DFT results

crystal & symmetry & functional & remark & result \\
\hline
ZrSn2Se6 & C2/m & rVV10 & - & min. optical phonon freq. at Γ (imag. as negative) 20.27 cm-1 \\
MgCdS2 & P4/mmm & HSE06 & - & calculated bandgap energy 1.23 eV \\
Al$_6$Si$_5$ & #167 & LDA & doubtful: it includes the strain energy of another functional's geometry & heat of formation 0.11 eV atom⁻¹ \\
ordered MgS$_{0.5}$Te$_{0.5}$ & #122 & r²SCAN0 & - & calculated bandgap energy 4.41 eV \\